{"compound": "ordered LiBiSe1.5S0.5", "space_group": "#44", "method": "LAK", "hole mass (harmonic mean over directions) [m_e]": 0.129}
{"compound": "marcasite-type ruthenium diantimonide", "system": "+2.4% biaxial strain in the (001) plane", "method": "SCAN", "energy relative to the unstrained cell [meV/atom]": 23.71, "mean in-plane stress, positive in tension [GPa]": 7.201}
{"compound": "ordered K0.5Li0.5NbO3", "space_group": "#160", "system": "-1.6% biaxial strain in the (0001) plane", "method": "DFT-PBEsol", "electron effective mass [m_e]": 1.93}
{"compound": "Mg2ZnO3", "space_group": "#164", "system": "-0.5% uniaxial strain along [0001]", "method": "DFT-PBEsol", "static dielectric constant": 13.7}